First-principles data

Formula & System & Functional & Remark & log10 of the rate constant of the forward reaction in s⁻¹ at 200 °C & log10 of the rate constant of the forward reaction in s⁻¹ at 300 °C & log10 of the rate constant of the forward reaction in s⁻¹ at 400 °C \\
\hline
reaction Ir(cyclo[CCH2CH2CHCHCH2CH2CH])(Cp)* → Ir(Cp)* + cyclo[CCH2CH2CHCHCH2CH2CH]* on Ir(100) & - & harmonic transition-state theory on optB88-vdW//rev-vdW-DF2 & the same calculation in rev-vdW-DF2 missed its lab check on barriers; an adsorbate's ring lies on the surface, and has nearly left its metal; the saddle is mainly another motion than the bond's breaking; further bonds break past the saddle & 4.7 & 6.3 & 7.5 \\
elementary step MoO$_2$Cl$_2$* → MoO$_2$Cl* + Cl* on Si-covered Mo(321) with 5.4 preadsorbed Si atoms per nm² & supercell area of 1.11 nm² & harmonic transition-state theory on r²SCAN+rVV10//rev-vdW-DF2 & the same calculation in rev-vdW-DF2 missed its lab check on clean surfaces' barriers; it may split as it lands; the barrier may be too high, as the path starts above the reactants' lowest state; may be too fast, as any rise to the separated fragments isn't counted & 6.0 & 7.3 & 8.2 \\